GGA-PBE gives a neutral nitrogen-on-carbon antisite defect (N_C) in trigonal C1 N1 Nb1 Ta1 (P3m1) (36-atom cell) an average outward displacement of the defect's nearest neighbors of 0.004 Å and a largest atomic shift in the host crystal of 0.014 Å.
GGA-PBEsol predicts that a neutral vacancy on the iron sublattice (V_Fe) in orthorhombic Fe2 Ni1 (Immm) (27-atom cell) has an average outward displacement of the defect's nearest neighbors of -0.027 Å and a largest atomic shift in the host crystal of 0.122 Å.
GGA-PBE predicts that a neutral Hf vacancy in HfZrN2 (P-6m2) (36-atom cell) has an average outward displacement of the defect's nearest neighbors of 0.115 Å and a largest atomic shift in the host crystal of 0.119 Å.
GGA-PBE gives a neutral vacancy on the silicon sublattice (v_Si) (next to 4 Sc, 2 Si and 3 V) in orthorhombic Sc1 Si2 V1 (Pmn2_1) (32-atom cell) an average outward displacement of the defect's nearest neighbors of -0.026 Å and a largest atomic shift in the host crystal of 0.150 Å.
GGA-PBEsol predicts that a neutral vacancy on the carbon sublattice (V_C) (next to 6 Ti) in rhombohedral C1 Hf1 N1 Ti1 (R3m) (32-atom cell) has an average outward displacement of the defect's nearest neighbors of 0.102 Å and a largest atomic shift in the host crystal of 0.119 Å.
r²SCAN predicts that a neutral N vacancy (next to 2 Nb and 3 Ta) in Ta2NbN3 (P3) (36-atom cell) has an average outward displacement of the defect's nearest neighbors of -0.014 Å and a largest atomic shift in the host crystal of 0.072 Å.
GGA-PBEsol gives a neutral germanium-on-tin antisite defect (Ge_Sn) in trigonal Ge3 Si2 Sn1 (P3m1) (24-atom cell) an average outward displacement of the defect's nearest neighbors of -0.121 Å and a largest atomic shift in the host crystal of 0.148 Å.
GGA-PBEsol gives a neutral sulfur-on-selenium antisite defect (S_Se) in tetragonal S1 Se2 Te1 Zn4 (P-42m) (32-atom cell) an average outward displacement of the defect's nearest neighbors of -0.093 Å and a largest atomic shift in the host crystal of 0.093 Å.
DFT-LDA predicts that a neutral vacancy on the oxygen sublattice (V_O) (site 3 of 4) in trigonal Cd1 O4 Zn3 (P3m1) (32-atom cell) has an average outward displacement of the defect's nearest neighbors of -0.175 Å and a largest atomic shift in the host crystal of 0.298 Å.
rev-vdW-DF2 predicts that a neutral vacancy on the selenium sublattice (V_Se) (next to 3 Ge and 3 Sb) in rhombohedral Bi1 Ge1 Sb1 Se4 (R3m) (28-atom cell) has an average outward displacement of the defect's nearest neighbors of -0.086 Å and a largest atomic shift in the host crystal of 0.311 Å.
r²SCAN predicts that a neutral vacancy on the silicon sublattice (V_Si) in tetragonal Ge2 N4 Si1 (I-42d) (28-atom cell) has an average outward displacement of the defect's nearest neighbors of 0.090 Å and a largest atomic shift in the host crystal of 0.135 Å.
GGA-PBEsol predicts that a neutral vacancy on the gallium sublattice (V_Ga) in trigonal Al2 As2 Ga1 P1 (P3m1) (24-atom cell) has an average outward displacement of the defect's nearest neighbors of -0.191 Å and a largest atomic shift in the host crystal of 0.205 Å.